Formula & Case & Theory & Remark & ⟨ε∞⟩ \\
\hline
Al–Si co-doped polar o-phase HfO2 (Pca2_1) with Al on 6.25% and Si on 3.12% of cation sites, compensated by vacancies on 1.56% of O sites & 0 GPa, Hf29Al2SiO63 quasirandom supercell, single configuration & HSE & not checked against measurements; the polar phase is strongly distorted & 4.30 \\
polar orthorhombic (Pca21) HfO2 with Lu on 12.5% of the cation sites and Nb on 12.5% of the cation sites & stress-free, one quasi-random Hf24Lu4Nb4O64 cell & GGA-PBEsol & not checked against measurements & 5.34 \\
tetragonal (P42/nmc) ZrO2 with La on 12.5% of the cation sites and compensating vacancies on 3.12% of the O sites & clamped to the polar phase's (001) plane at +2% biaxial strain, in its own lowest orientation, one quasi-random Zr28La4O62 cell & r²SCAN & not checked against measurements; the tetragonal cell is distorted, and is tetragonal only on average & 4.88 \\
t-phase ZrO2 (P42/nmc) with 12.5% La (cation-site basis) and 3.12% compensating O vacancies (O-site basis) & 0 GPa, Zr28La4O62 quasirandom supercell, single configuration & DFT-LDA & not checked against measurements & 5.46 \\
P42/nmc-phase ZrO2 with 3.12% Ca cation substitution, charge-compensated by vacancies on 1.56% of O sites, plus uncompensated vacancies on another 1.56% of O sites & 0 GPa, Zr31CaO62 quasirandom supercell, single configuration & GGA-PBEsol & not checked against measurements & 5.81 \\
tetragonal (P42/nmc) ZrO2 & clamped to the polar phase's (101) plane at -1% biaxial strain, in its own lowest orientation & GGA-PBEsol & not checked against measurements & 5.58 \\
Al,Ge-codoped t-HfO2 (P42/nmc) with 12.5% Al and 6.25% Ge on the cation sublattice and 3.12% of O sites vacant for charge compensation & 0 GPa, Hf26Al4Ge2O62 quasirandom supercell, single configuration & r²SCAN & not checked against measurements; the tetragonal cell is distorted, and is tetragonal only on average & 4.44 \\
tetragonal (P42/nmc) ZrO2 with La on 6.25% of the cation sites, Y on 6.25% of the cation sites and compensating vacancies on 3.12% of the O sites & stress-free, one quasi-random Zr28La2Y2O62 cell & r²SCAN & not checked against measurements; the tetragonal cell is distorted, and is tetragonal only on average & 4.95 \\
polar Pca2₁ ZrO2 with cation-site Gd and anion-site F fractions of 3.12% and 1.56% respectively & 0 GPa, Zr31GdO63F quasirandom supercell, single configuration & HSE & not checked against measurements & 4.64 \\
monoclinic (P21/c) ZrO2 with La on 6.25% of cation sites and H on 3.12% of anion sites & 0 GPa, Zr30La2O62H2 quasirandom supercell, single configuration & r²SCAN & not checked against measurements & 4.85 \\
monoclinic (P21/c) HfO2 with Y on 3.12% of the cation sites, Sc on 3.12% of the cation sites and compensating vacancies on 1.56% of the O sites & stress-free, one quasi-random Hf30YScO63 cell & r²SCAN & not checked against measurements & 4.50 \\
tetragonal ZrO2:Ge (P42/nmc, Ge at 6.25% of cations) & 0% biaxial strain relative to the polar phase's (111) plane, lowest-energy orientation for this phase, one Zr30Ge2O64 SQS cell & r²SCAN & not checked against measurements & 5.00 \\